| compound | system | method | remark | isotropic hyperfine coupling constant of ¹⁷⁷Hf [MHz] | axial part (A∥ − A_iso)/2 of the ¹⁷⁷Hf hyperfine tensor [MHz] |
|---|---|---|---|---|---|
| monoclinic HfO2 | pair made of an O monovacancy and W substituting for Hf, charge +2, spin 1, on the O site with 3 Hf at a mean 2.08 Å, about C1 symmetry, nucleus: Hf with 7 O at 2.04 to 2.23 Å, 3.37 Å from the atom with the most spin | PBEsol on HSE06 geometries | hardly checked against measurements for such a metal; the isotropic part lacks core polarization | 16.9 | 0.55 |